Task: estimate the HSE06 result for a C_N center in hexagonal Ti5Ge3N [P63/mcm] (site fraction 1/4) (remark: doubtful: it includes the strain energy of another functional's geometry).
Answer: substitution energy 1.67 eV

Task: estimate the r²SCAN result for the hexagonal intermetallic Ti3Co2Cu3(10-10) surface [P-62m] (thickness t = 5.6 Å).
Answer: calculated E_gap 0.00 eV

Q: What does LDA give for a neutral Va_Te center (site 1 of 4) in monoclinic AsTe2 [P21] (supercell of 36 atoms, under arsenic-rich conditions) (remark: doubtful: it includes the strain energy of another functional's geometry)?
A: The ΔEf is 1.25 eV.

Task: estimate the HSE12s result for triclinic NbSnS2Se2 [P-1].
Answer: average DOS within approximately ±0.4 eV of the Fermi level 0.312 states/eV per atom

Task: estimate the r²SCAN result for rhombohedral sodium iridium sulfide NaIrS2 [R-3m].
Answer: calculated largest eigenvalue gap in the neighborhood of the Fermi level 1.351 eV and calculated energy gap between occupied and unoccupied states 1.351 eV

Q: What does r²SCAN give for InGa2Al5N8 [C222]?
A: The lattice parameter a is 8.958 Å, the b-axis length is 8.967 Å and the unit cell dimension c is 4.474 Å.

Q: What does r²SCAN give for the (110) surface of Ta4Mo5 [I4/mmm] (20.3 Å film)?
A: The E_vac − EF is 4.70 eV.

Q: What does optB86b-vdW give for orthorhombic SrCaRhAgN [Pmmm]?
A: The average DOS within approximately ±0.4 eV of the Fermi level is 0.390 states/eV per atom.

Task: estimate the LDA result for the orthorhombic intermetallic Ag3InSn2(010) surface [Cmcm] (thickness t = 8.5 Å).
Answer: average DOS within approximately ±0.2 eV of the Fermi level 0.441 states/eV per atom

Q: What does PET-MAD-S 1.6 (machine-learned potential) give for a neutral Y vacancy in YAg [Pm-3m] (32-atom cell, Ag-rich)?
A: The ΔEf is 1.28 eV.

Q: What does PBEsol give for a neutral Va_Se center in rhombohedral Y8NSe3S3 [R-3m] (30 atoms per supercell)?
A: The average DOS within approximately ±0.4 eV of the Fermi level is 0.429 states/eV per atom.

Task: estimate the r²SCAN result for a neutral Va_In center (site 2 of 5) in rhombohedral indium gallium arsenide In5Ga2As7 [R3m] (42 atoms per supercell) (remark: doubtful: the moment doesn't fit the electron count, so bands are partly filled on this k-mesh).
Answer: calculated energy gap between occupied and unoccupied states 0.000 eV

Q: What does LDA give for the orthorhombic intermetallic ScTi3(001) surface [Pmmn] (thickness t = 15.7 Å)?
A: The E_vac − EF is 3.46 eV.

Q: What does PBEsol give for Cu substituting for Ca in Ca3PBr3 [Pm-3m] (8.33% Cu) (remark: doubtful: the moment doesn't fit the electron count, so bands are partly filled on this k-mesh)?
A: The total magnetic moment per cell is 0.786 Bohr magnetons and the largest on-site spin moment is 0.255 Bohr magnetons.

Q: What does r²SCAN give for tetragonal intermetallic Au5Cu3 [P4/mmm]?
A: The cell volume per atom is 15.3 Å^3/atom.

Q: What does HSE06 give for a Ni_Nb center in AlB2-type niobium diboride (site fraction 1/8)?
A: The average DOS within approximately ±0.4 eV of the Fermi level is 0.232 states/eV per atom.

Q: What does BLYP give for a Zn_Si center in delta-FeAl3Si2 [Pbcn] (site fraction 1/8) (remark: doubtful: it includes the strain energy of another functional's geometry)?
A: The substitution energy is 0.06 eV.

Task: estimate the PBEsol result for the orthorhombic palladium indium arsenide Pd3In2As(100) surface [Cmc21] (thickness t = 17.4 Å) (remark: doubtful: the cells may differ in a second way, such as a distortion that only some of them made, so their differences needn't come from the stated change).
Answer: film thickness measured between the outermost atomic centers 15.45 Å

Task: estimate the LDA result for cubic intermetallic CaZnSn [F-43m].
Answer: average DOS within approximately ±0.4 eV of the Fermi level 0.128 states/eV per atom

Task: estimate the HSE06 result for the rhombohedral intermetallic VMo4(0001) surface [R-3m] (thickness t = 4.5 Å).
Answer: calculated E_gap 0.00 eV

Task: estimate the PBEsol result for a neutral Va_Mo center (site 1 of 2) in orthorhombic vanadium molybdenum tantalum sulfide VMo2TaS8 [Pmm2] (vs. pure elements, 24 atoms/cell) (remark: doubtful: it includes the strain energy of another functional's geometry).
Answer: ΔEf 5.39 eV

Q: What does r²SCAN give for the (100) surface of CoPd3Ni4 [I4/mmm] (5.5 Å film)?
A: The E_vac − EF is 4.80 eV.

Task: estimate the EV93 result for YRu3AlSn [P-6m2].
Answer: average DOS within approximately ±0.4 eV of the Fermi level 1.154 states/eV per atom

Task: estimate the HSE06 result for the tetragonal intermetallic Zr8Au(001) surface [I4/mmm] (thickness t = 8.4 Å).
Answer: average DOS within approximately ±0.2 eV of the Fermi level 0.622 states/eV per atom

Task: estimate the HSE06 result for the orthorhombic cesium potassium platinum oxide CsKPt2O4(010) surface [Amm2] (thickness t = 5.1 Å) (remark: doubtful).
Answer: average DOS within approximately ±0.2 eV of the Fermi level 0.404 states/eV per atom

Q: What does HSE06 give for a P_As center (next to 3 As, 2 Mo and 1 V) in monoclinic vanadium molybdenum arsenide VMoAs4 [Cm] (site fraction 1/24)?
A: The substitution energy is -0.31 eV.

Task: estimate the HISS result for the tetragonal sodium lithium chromium oxide NaLi2CrO4(100) surface [I-42m] (thickness t = 12.5 Å).
Answer: magnetic moment per atom 0.12 μ_B/atom

Q: What does r²SCAN give for the tetragonal intermetallic ZrRhAg2(100) surface [I4/mmm] (thickness t = 5.7 Å)?
A: The average DOS within approximately ±0.2 eV of the Fermi level is 0.638 states/eV per atom.

Task: estimate the MACE-MPA-0 (machine-learned potential) result for a Cd_Ag center in tetragonal intermetallic Sr2Ir3AgSn4 [P-4m2] (site fraction 1/4).
Answer: substitution energy 0.31 eV

Task: estimate the PBEsol result for the tetragonal copper arsenide Cu8As(110) surface [I4/mmm] (thickness t = 10.8 Å).
Answer: E_surf 1.88 J/m2

Q: What does OFR2 give for monoclinic rhodium iridium germanide Rh3IrGe4 [Pm]?
A: The average DOS within approximately ±0.4 eV of the Fermi level is 0.477 states/eV per atom.

Q: What does vdW-DF-cx give for the (100) surface of Hf2Ti4In3 [C2/m] (13.8 Å film) (remark: doubtful: it includes the strain energy of another functional's geometry)?
A: The E_surf is 1.98 J/m2.